ωB97M-V//r²SCAN+rVV10 predicts that adsorbed AlCl3 on a hydroxylated α-Al2O3(1-102) slab with 4.1 terminal OH and 4.1 bridging OH per square nanometre (non-dissociative adsorption, θ = 0.82 nm⁻²) (remark: not checked against measurements; partly dissociated, with a bond stretched by over 18%; a bond of the surface opens) has an adsorption energy relative to ½ Al$_{2}$Cl$_{6}$ of -2.82 eV.
ωB97M-V//ωB97X-D3(BJ) predicts that dissociative ionization of gaseous SnF$_{3}$I into SnF$_{2}$I + F⁺ + 2 e⁻ by electron impact (remark: not checked against measurements) has a thermochemical threshold E$_{th}$(0 K) of 21.94 eV.